Computed values

crystal, method, "E_TS − E_IS, with the reactants adsorbed separately as the initial state [eV]"
the reaction CHCC(C)CHCHC* + O* → CCHCHC(C)CC* + OH* on Ir(211), RPBE//rev-vdW-DF2, 1.99